{"formula": "I4/mcm BaTe2(101) on Pmn21 Cu2HgSiS4(110)", "xc": "r2SCAN+rVV10 with HSE06 band edges", "valence band offset (BaTe2 relative to Cu2HgSiS4) [eV]": 0.621, "conduction band offset (BaTe2 relative to Cu2HgSiS4) [eV]": 0.0602}
{"formula": "F-43m InP(111)B on R-3c Al2O3(0001)", "xc": "r2SCAN+rVV10 with HSE06 band edges", "valence band offset (InP relative to Al2O3) [eV]": 2.38, "conduction band offset (InP relative to Al2O3) [eV]": -4.44}
{"formula": "LaTaO4 (001) (P21/c) on ZnSnP2 (110) (I-42d), lattice match 2", "xc": "r2SCAN+rVV10 with HSE06 band edges", "valence band offset (LaTaO4 relative to ZnSnP2) [eV]": -3.03, "conduction band offset (LaTaO4 relative to ZnSnP2) [eV]": 0.254}
{"formula": "LiAlSi (100) (F-43m) on Sr2TiO4 (001) (I4/mmm)", "xc": "r2SCAN+rVV10 with HSE06 band edges", "valence band offset (LiAlSi relative to Sr2TiO4) [eV]": 3.33, "conduction band offset (LiAlSi relative to Sr2TiO4) [eV]": 0.262}
{"formula": "GaSe (0001) (P-6m2) on YF3 (101) (Pnma)", "xc": "r2SCAN+rVV10 with HSE06 band edges", "valence band offset (GaSe relative to YF3) [eV]": 5.14, "conduction band offset (GaSe relative to YF3) [eV]": -3.39}
{"formula": "BaTiO3 (100) (P4mm) on Cu2ZnSiTe4 (110) (I-42m)", "xc": "r2SCAN+rVV10 with HSE06 band edges", "valence band offset (BaTiO3 relative to Cu2ZnSiTe4) [eV]": -2.73, "conduction band offset (BaTiO3 relative to Cu2ZnSiTe4) [eV]": -0.320}
{"formula": "I-43m Li3NbO4(100) on Pm-3m BaSnO3(100)", "xc": "r2SCAN+rVV10 with HSE06 band edges", "valence band offset (Li3NbO4 relative to BaSnO3) [eV]": -0.501, "conduction band offset (Li3NbO4 relative to BaSnO3) [eV]": 2.40}
{"formula": "ScAlN2 (010) (Pmc21) [wurtzite (10-10)] on SnO2 (100) (P42/mnm)", "xc": "r2SCAN+rVV10 with HSE06 band edges", "valence band offset (ScAlN2 relative to SnO2) [eV]": 1.55, "conduction band offset (ScAlN2 relative to SnO2) [eV]": 2.91}
{"formula": "RbNdS2 (10-14) (R-3m) on SmSF (001) (P4/nmm)", "xc": "r2SCAN+rVV10 with HSE06 band edges", "remark": "4f levels left out", "valence band offset (RbNdS2 relative to SmSF) [eV]": 0.786, "conduction band offset (RbNdS2 relative to SmSF) [eV]": 1.82}
{"formula": "GaN (11-20) (P63mc) on AlP (110) (F-43m)", "xc": "r2SCAN+rVV10 with HSE06 band edges", "valence band offset (GaN relative to AlP) [eV]": -0.997, "conduction band offset (GaN relative to AlP) [eV]": -0.0628}
{"formula": "Dy2O2Te (103) (I4/mmm) on BaTiO3 (010) (Amm2)", "xc": "r2SCAN+rVV10 with HSE06 band edges", "remark": "4f levels left out", "valence band offset (Dy2O2Te relative to BaTiO3) [eV]": 2.71, "conduction band offset (Dy2O2Te relative to BaTiO3) [eV]": 0.863}
{"formula": "P63/mmc Na3P(10-11) on P213 RuSi(100)", "xc": "r2SCAN+rVV10 with HSE06 band edges", "valence band offset (Na3P relative to RuSi) [eV]": -1.01, "conduction band offset (Na3P relative to RuSi) [eV]": -0.551}
{"formula": "P4/nmm BaZrN2(001) on Fd-3m Ge(110), fit 2", "xc": "r2SCAN+rVV10 with HSE06 band edges", "valence band offset (BaZrN2 relative to Ge) [eV]": -0.509, "conduction band offset (BaZrN2 relative to Ge) [eV]": 0.803}
{"formula": "Mg2V2O7 (001) (P-1) on GaSb (110) (F-43m)", "xc": "r2SCAN+rVV10 with HSE06 band edges", "valence band offset (Mg2V2O7 relative to GaSb) [eV]": -3.96, "conduction band offset (Mg2V2O7 relative to GaSb) [eV]": -0.348}
{"formula": "RbYS2 (10-14) (R-3m) on MoO3 (100) (Pnma)", "xc": "r2SCAN+rVV10 with HSE06 band edges", "valence band offset (RbYS2 relative to MoO3) [eV]": 2.65, "conduction band offset (RbYS2 relative to MoO3) [eV]": 2.66}
{"formula": "BaO2 (001) (I4/mmm) on InP (100) (F-43m)", "xc": "r2SCAN+rVV10 with HSE06 band edges", "valence band offset (BaO2 relative to InP) [eV]": -1.34, "conduction band offset (BaO2 relative to InP) [eV]": 1.14}
{"formula": "BN (110) (F-43m) on Ge (111) (Fd-3m), lattice match 3", "xc": "r2SCAN+rVV10 with HSE06 band edges", "valence band offset (BN relative to Ge) [eV]": -2.82, "conduction band offset (BN relative to Ge) [eV]": 2.30}
{"formula": "P-3m1 Pr2O2Se(01-11) on C2/c BiVO4(110), fit 2", "xc": "r2SCAN+rVV10 with HSE06 band edges", "remark": "4f levels left out", "valence band offset (Pr2O2Se relative to BiVO4) [eV]": 1.83, "conduction band offset (Pr2O2Se relative to BiVO4) [eV]": 1.70}
{"formula": "Cmcm CaSO4(001) on P63/mmc MoTe2(0001), fit 2", "xc": "r2SCAN+rVV10 with HSE06 band edges", "valence band offset (CaSO4 relative to MoTe2) [eV]": -3.40, "conduction band offset (CaSO4 relative to MoTe2) [eV]": 3.61}
{"formula": "Sr2TiO4 (001) (I4/mmm) on GaAs (110) (F-43m)", "xc": "r2SCAN+rVV10 with HSE06 band edges", "valence band offset (Sr2TiO4 relative to GaAs) [eV]": -2.64, "conduction band offset (Sr2TiO4 relative to GaAs) [eV]": -0.409}
{"formula": "Fm-3m Rb2PtCl6(100) on Fm-3m TmN(100), fit 2", "xc": "r2SCAN+rVV10 with HSE06 band edges", "remark": "4f levels left out", "valence band offset (Rb2PtCl6 relative to TmN) [eV]": -2.11, "conduction band offset (Rb2PtCl6 relative to TmN) [eV]": -0.0276}
{"formula": "Cmce Ba5Sb4(100) on P4mm BaTiO3(100)", "xc": "r2SCAN+rVV10 with HSE06 band edges", "valence band offset (Ba5Sb4 relative to BaTiO3) [eV]": 3.42, "conduction band offset (Ba5Sb4 relative to BaTiO3) [eV]": 0.854}
{"formula": "MgAs4 (100) (P41212) on CuGaSe2 (110) (I-42d)", "xc": "r2SCAN+rVV10 with HSE06 band edges", "valence band offset (MgAs4 relative to CuGaSe2) [eV]": 0.439, "conduction band offset (MgAs4 relative to CuGaSe2) [eV]": 0.478}
{"formula": "CaMnO3 (001) (Pnma) on Cu3VS4 (110) (P-43m)", "xc": "r2SCAN+rVV10 with HSE06 band edges", "valence band offset (CaMnO3 relative to Cu3VS4) [eV]": -1.66, "conduction band offset (CaMnO3 relative to Cu3VS4) [eV]": -1.76}
{"formula": "NdPdBi (110) (F-43m) on CuInSe2 (110) (I-42d)", "xc": "r2SCAN+rVV10 with HSE06 band edges", "remark": "4f levels left out", "valence band offset (NdPdBi relative to CuInSe2) [eV]": 1.14, "conduction band offset (NdPdBi relative to CuInSe2) [eV]": 0.613}
{"formula": "CdSnAs2 (110) (I-42d) on CdS (110) (F-43m)", "xc": "r2SCAN+rVV10 with HSE06 band edges", "valence band offset (CdSnAs2 relative to CdS) [eV]": 1.40, "conduction band offset (CdSnAs2 relative to CdS) [eV]": -0.521}
{"formula": "AlInP2 (112) (P-4m2) [zincblende (110)] on LiF (100) (Fm-3m), lattice match 2", "xc": "r2SCAN+rVV10 with HSE06 band edges", "valence band offset (AlInP2 relative to LiF) [eV]": 5.31, "conduction band offset (AlInP2 relative to LiF) [eV]": -4.35}
{"formula": "RbAlF4 (001) (P4/mbm) on SiC (110) (F-43m)", "xc": "r2SCAN+rVV10 with HSE06 band edges", "valence band offset (RbAlF4 relative to SiC) [eV]": -1.19, "conduction band offset (RbAlF4 relative to SiC) [eV]": 6.25}
{"formula": "F-43m BeTe(110) on P4mm BaTiO3(100), fit 4", "xc": "r2SCAN+rVV10 with HSE06 band edges", "valence band offset (BeTe relative to BaTiO3) [eV]": 3.11, "conduction band offset (BeTe relative to BaTiO3) [eV]": 2.21}
{"formula": "C2/c LuNbO4(010) on R-3m Cs2O(0001)", "xc": "r2SCAN+rVV10 with HSE06 band edges", "valence band offset (LuNbO4 relative to Cs2O) [eV]": -4.24, "conduction band offset (LuNbO4 relative to Cs2O) [eV]": -1.31}
{"formula": "P63/mmc K3As(10-10) on P63mc ZnO(11-20)", "xc": "r2SCAN+rVV10 with HSE06 band edges", "valence band offset (K3As relative to ZnO) [eV]": 2.35, "conduction band offset (K3As relative to ZnO) [eV]": 0.557}
{"formula": "Na2PtO2 (001) (Immm) on ZnSe (110) (F-43m)", "xc": "r2SCAN+rVV10 with HSE06 band edges", "valence band offset (Na2PtO2 relative to ZnSe) [eV]": 1.75, "conduction band offset (Na2PtO2 relative to ZnSe) [eV]": 2.60}